DFT results

r2SCAN meta-GGA predicts that Lu7LaSi8O28 (space group #1) has a one-third of the trace of the high-frequency dielectric tensor of 3.305 and an isotropically averaged refractive index n(λ → ∞) of 1.818.

GGA-PBEsol gives Co9WVTi (space group #160) a formation energy per atom of -0.22 eV atom⁻¹.

DFT-LDA gives a neutral vacant sulfur site (Vac_S) in Zn3Cs2S4 (space group #72) (36-atom cell, from the pure elements) (remark: doubtful: it includes the strain energy of another functional's geometry) a formation enthalpy of 3.60 eV.

SevenNet-l3i5 (machine-learned potential) predicts that BiIn2Au3 (space group #63) has a bulk modulus B of 71 GPa.